compound, system, functional, remark, result
Ga3≡N• dangling bond near the Si₃N₄/polar GaN interfaces, "0.8 Å into the GaN from interface 2, the N face, (000-1), of GaN against Si3N4, total charge 0, reaction: N-H + H′2 → N-H′ + HH′", RPBE, "one path at one site in one model; an end point may not be fully relaxed; more than one step, with one saddle converged; not checked against measurements", energy of the transition state relative to the neutral passivated site alone and H2 in the gas 1.43 eV
an N dangling bond (backed by two Si) near the interface of Si3N4 on Si(001), "1.6 Å into the amorphous Si3N4 from interface 1, total charge 0, reaction: N-H + H′2 → N-H′ + HH′", r²SCAN+rVV10, "one path at one site in one model; more than one step, with one saddle converged; not checked against measurements", energy of the transition state relative to the neutral passivated site alone and H2 in the gas 2.72 eV
"Si DB (back bonds: 2 Ge, 1 O) near the HfO₂/SiO₂/Si₀.₇₅Ge₀.₂₅(001) interface (Si₀.₇₅Ge₀.₂₅ pseudomorphic to Si)", "0.4 Å into the Si0.75Ge0.25 from interface 4, the lower (001) face of Si0.75Ge0.25 against SiO2, total charge 0, reaction: Si-H + H′2 → Si-H′ + HH′", RPBE, one path at one site in one model; the same calculation in HSE06 missed its lab check, energy of the transition state relative to the neutral passivated site alone and H2 in the gas 2.42 eV; energy of the final state relative to the neutral passivated site alone and H2 in the gas 0.10 eV
an O dangling bond (backed by one Si) near the interface of SiO2 on Si(001), "3.8 Å into the amorphous SiO2 from interface 1, total charge 0, reaction: O-H + H′2 → O-H′ + HH′", HISS, one path at one site in one model; the same calculation in HSE06 missed its lab check, energy of the transition state relative to the neutral passivated site alone and H2 in the gas 3.11 eV; energy of the final state relative to the neutral passivated site alone and H2 in the gas 0.03 eV
Si dangling bond with two Si and one O back bonds near the Si(001)/HfO₂ interface, "0.6 Å into the Si from interface 2, the lower (001) face of Si against HfO2, total charge 0, reaction: Si-H + H′2 → Si-H′ + HH′", HISS, one path at one site in one model; the same calculation in HSE06 missed its lab check, energy of the transition state relative to the neutral passivated site alone and H2 in the gas 2.33 eV
Ga dangling-bond centre with two As and one O neighbours near the interface of Al₂O₃ and cation-terminated In₀.₅Ga₀.₅As(001), "0.5 Å into the In0.5Ga0.5As from interface 2, the lower cation-terminated (001) face of In0.5Ga0.5As against Al2O3, total charge 0, reaction: Ga-H + H′2 → Ga-H′ + HH′", HISS, one path at one site in one model; not checked against measurements, energy of the transition state relative to the neutral passivated site alone and H2 in the gas 1.09 eV; energy of the final state relative to the neutral passivated site alone and H2 in the gas 0.21 eV
O dangling bond (backed by one Si) near the interface of SiO2 on Si0.75Ge0.25(001) strained to Si, "5.3 Å into the amorphous SiO2 from interface 1, total charge 0, reaction: O-H + H′2 → O-H′ + HH′", DFT-r2SCAN, one path at one site in one model; the same calculation in HSE06 missed its lab check, energy of the transition state relative to the neutral passivated site alone and H2 in the gas 2.88 eV
Si dangling bond with two C back-bonds and one N back-bond near the nitridated SiO2/4H-SiC(11-20) interface, "0.6 Å into the 4H-SiC from interface 1, total charge 0, reaction: Si-H + H′2 → Si-H′ + HH′", DFT-HSE06, one path at one site in one model; an end point may not be fully relaxed; this method missed its lab check, energy of the transition state relative to the neutral passivated site alone and H2 in the gas 2.66 eV; energy of the final state relative to the neutral passivated site alone and H2 in the gas 0.86 eV
Ge dangling bond with two Ge and one O back bonds near the Ge(001)/GeO₂ interface, "0.9 Å into the Ge from interface 1, total charge 0, reaction: Ge-H + H′2 → Ge-H′ + HH′", HISS, "one path at one site in one model; an end point may not be fully relaxed; more than one step, with one saddle converged; not checked against measurements", energy of the transition state relative to the neutral passivated site alone and H2 in the gas 3.21 eV
Ga3≡N• dangling bond near the Si₃N₄/polar Al₀.₂₅Ga₀.₇₅N interfaces, "0.9 Å into the Al0.25Ga0.75N from interface 2, the N face, (000-1), of Al0.25Ga0.75N against Si3N4, total charge 0, reaction: N-H + H′2 → N-H′ + HH′", RPBE, "one path at one site in one model; an end point may not be fully relaxed; more than one step, with one saddle converged; not checked against measurements", energy of the transition state relative to the neutral passivated site alone and H2 in the gas 2.04 eV
Si2=N• dangling bond near the Si₄O₅N₂/Si(001) interface, "4.6 Å into the amorphous Si4O5N2 from interface 2, total charge 0, reaction: N-H + H′2 → N-H′ + HH′", HISS, one path at one site in one model; not checked against measurements, energy of the transition state relative to the neutral passivated site alone and H2 in the gas 3.48 eV; energy of the final state relative to the neutral passivated site alone and H2 in the gas 0.10 eV